[transition-state theory on r2SCAN+rVV10] methylated a-SiO2 (SiOCH model, 2.8 Si-CH3/nm², 1.4 OH/nm²) after the reaction O-H* + MoO2Br2 → O-MoO2Br* + HBr, reaction MoO2Br* + H2 → MoHOBr(OH)*, lateral cell area 1.45 nm², under 10 Pa of gas (remark: not checked against measurements; one patch of a glass that a learned potential made; the slab may have a lower form; with estimated vibrations): log10 of the prefactor of the reaction from the adsorbed state in s⁻¹ (250 °C) = 9.8, log10 of the rate constant of the reaction from the adsorbed state in s⁻¹ (250 °C) = -5.0
[transition-state theory on r2SCAN+rVV10] bare (110) face of molybdenum, reaction [C4H10O3P]* + Mo(PhEt)2 → [C4H10O3P]Mo(PhEt)* + PhEt (Mo(PhEt)2 = bis(ethylbenzene)molybdenum) at a full inhibitor layer of butylphosphonic acid (bound by BuPO3H2 → PC4H10O3* + ½ H2; 5.9 per nm²), less one molecule per cell,, lateral cell area 1.54 nm², under 10 Pa of gas (remark: not checked against measurements; from a constrained structure, not a true saddle; its electronic state is in doubt; the reference layer relaxed to a lower form; with estimated vibrations): log10 of the prefactor of the reaction from the adsorbed state in s⁻¹ (250 °C) = 12.5, log10 of the rate constant of the reaction from the adsorbed state in s⁻¹ (250 °C) = -37.2
[transition-state theory on r2SCAN+rVV10] bare (0001) face of ruthenium, reaction [C4H10O3P]H* + Hf(MeCp)2Me(OMe) → [C4H10O3P]Hf(MeCp)2(OMe)* + CH4 (Hf(MeCp)2Me(OMe) = methoxo(methyl)bis(methylcyclopentadienyl)hafnium) at a full inhibitor layer of butylphosphonic acid (bound by BuPO3H2 → PC4H10O3* + ½ H2; 5.7 per nm²), less one molecule per cell,, lateral cell area 1.57 nm², under 10 Pa of gas (remark: not checked against measurements; from a constrained structure, not a true saddle; the reference layer relaxed to a lower form; with estimated vibrations): log10 of the prefactor of the reaction from the adsorbed state in s⁻¹ (250 °C) = 10.5, log10 of the rate constant of the reaction from the adsorbed state in s⁻¹ (250 °C) = -26.0
[transition-state theory on r2SCAN+rVV10] a-HfO2 slab with 6.7 surface OH per nm², reaction [C4H9S]* + Hf(NMe2)4 → NMe2* + [C4H9S]Hf(NMe2)3 (Hf(NMe2)4 = tetrakis(dimethylamido)hafnium) at a full inhibitor layer of butanethiol (bound by BuSH + OH* → C4H9S* + H2O; 3.3 per nm²), lateral cell area 1.19 nm², under 10 Pa of gas (remark: not checked against measurements; from a constrained structure, not a true saddle; one patch of a glass that a learned potential made; with estimated vibrations): log10 of the prefactor of the reaction from the adsorbed state in s⁻¹ (250 °C) = 7.5, log10 of the rate constant of the reaction from the adsorbed state in s⁻¹ (250 °C) = -2.3
[transition-state theory on r2SCAN+rVV10] a-Al2O3 slab with 7.2 surface OH per nm², reaction Si2H6 → SiH2(SiH3)* + H*, lateral cell area 1.11 nm², under 10 Pa of gas (remark: this method missed its lab check on sticking probabilities; a lower path may exist; includes a surface proton's move; one patch of a glass that a learned potential made; the saddle may be that of another motion; the slab has a lower form; with estimated vibrations): log10 of the prefactor of the reaction from the adsorbed state in s⁻¹ (250 °C) = 11.6, log10 of the rate constant of the reaction from the adsorbed state in s⁻¹ (250 °C) = -1.1
[transition-state theory on r2SCAN+rVV10] bare (111) face of copper, reaction Hf(NMe2)4 → C8H23HfN4* + H* (by C-H scission; Hf(NMe2)4 = tetrakis(dimethylamido)hafnium) at a full inhibitor layer of acetylacetone (enol) (bound by Hacac → C5H7O2* + ½ H2; 2.7 per nm²), less one molecule per cell,, lateral cell area 1.48 nm², under 10 Pa of gas (remark: not checked against measurements; the inhibitors move aside, over an unknown barrier; with estimated vibrations): log10 of the prefactor of the reaction from the adsorbed state in s⁻¹ (250 °C) = 13.1, log10 of the rate constant of the reaction from the adsorbed state in s⁻¹ (250 °C) = 1.8
[transition-state theory on r2SCAN+rVV10] NH2/NH-terminated amorphous Si3N4 (4.3 NH2/nm², 4.3 NH/nm²), reaction N-H* + Ru(tmm)(CO)3 → N-Ru(CO)3(tmm·H)* (Ru(tmm)(CO)3 = tricarbonyl(trimethylenemethane)ruthenium) at a full inhibitor layer of benzoic acid (bound by PhCOOH + NH2* → C7H5O2* + NH3; 4.3 per nm²), less one molecule per cell,, lateral cell area 1.16 nm², under 10 Pa of gas (remark: not checked against measurements; from a constrained structure, not a true saddle; its edge-sharing tetrahedra may be unusually reactive; one patch of a glass that a learned potential made; the slab has a lower form; the true top may be higher; with estimated vibrations): log10 of the prefactor of the reaction from the adsorbed state in s⁻¹ (250 °C) = 13.2, log10 of the rate constant of the reaction from the adsorbed state in s⁻¹ (250 °C) = -12.9
[transition-state theory on r2SCAN+rVV10] H-terminated Si(100)-(2×1), one H per surface dimer atom, reaction Si-H* + SiHCl3 → Si-SiHCl2* + HCl, lateral cell area 1.18 nm², under 10 Pa of gas (remark: this method missed its lab check on sticking probabilities; with estimated vibrations): log10 of the prefactor of the reaction from the adsorbed state in s⁻¹ (250 °C) = 12.4, log10 of the rate constant of the reaction from the adsorbed state in s⁻¹ (250 °C) = -5.7
[transition-state theory on r2SCAN+rVV10] bare W(110), reaction MoOCl4 → MoOCl3* + Cl* at a full inhibitor layer of butanal (bound by butanal → C4H7O* + ½ H2; 4.0 per nm²), 1.48 nm² cell, gas at 10 Pa (remark: not checked against measurements; from a constrained structure, not a true saddle; the adsorbed precursor is ionized, so this holds only at about one per cell; the inhibitors move aside, over an unknown barrier; the top may be a constrained point on the way into the layer; with estimated vibrations): log10 of the prefactor of the reaction from the adsorbed state in s⁻¹ (400 °C) = 12.2, log10 of the rate constant of the reaction from the adsorbed state in s⁻¹ (400 °C) = 10.5
[transition-state theory on r2SCAN+rVV10] a-InGaZnO4 slab with 6.9 surface OH per nm², reaction MoO2Cl2 → MoO2Cl* + Cl* at a full inhibitor layer of aniline (bound by aniline + OH* → C6H6N* + H2O; 4.3 per nm²), less one molecule per cell,, lateral cell area 1.16 nm², under 10 Pa of gas (remark: not checked against measurements; one patch of a glass that a learned potential made; the slab has a lower form; with estimated vibrations): log10 of the prefactor of the reaction from the adsorbed state in s⁻¹ (400 °C) = 13.2, log10 of the rate constant of the reaction from the adsorbed state in s⁻¹ (400 °C) = 5.4
[transition-state theory on r2SCAN+rVV10] clean TiN(100) surface, reaction [C4H10O3P]* + Mo(cht)(CO)3 → [C4H10O3P]Mo(cht)(CO)2* + CO (Mo(cht)(CO)3 = tricarbonyl(cycloheptatriene)molybdenum) at a full inhibitor layer of butylphosphonic acid (bound by BuPO3H2 → PC4H10O3* + ½ H2; 5.6 per nm²), lateral cell area 1.78 nm², under 10 Pa of gas (remark: not checked against measurements; a structure isn't fully relaxed; from a constrained structure, not a true saddle; with estimated vibrations): log10 of the prefactor of the reaction from the adsorbed state in s⁻¹ (250 °C) = 10.8, log10 of the rate constant of the reaction from the adsorbed state in s⁻¹ (250 °C) = -79.7
[transition-state theory on r2SCAN+rVV10] hydroxylated ZrO2(-111) in the monoclinic phase, with 4.5 bridging OH/nm², reaction butanal → butanal* (bound by its C and its O), lateral cell area 1.33 nm², under 10 Pa of gas (remark: this method missed its lab check on sticking probabilities; includes a rearrangement of the surface; with estimated vibrations): log10 of the prefactor of the reaction from the adsorbed state in s⁻¹ (250 °C) = 11.8, log10 of the rate constant of the reaction from the adsorbed state in s⁻¹ (250 °C) = 11.1
[transition-state theory on r2SCAN+rVV10] Cu2O(100) surface bearing 5.6 bridging OH groups per nm², representing the native oxide of copper, reaction O-H* + Mo(C6H6)2 → O-Mo(C6H6)(C6H6·H)*, lateral cell area 1.43 nm², under 10 Pa of gas (remark: this method missed its lab check on sticking probabilities; a lower path may exist; with estimated vibrations): log10 of the prefactor of the reaction from the adsorbed state in s⁻¹ (250 °C) = 13.1, log10 of the rate constant of the reaction from the adsorbed state in s⁻¹ (250 °C) = 0.4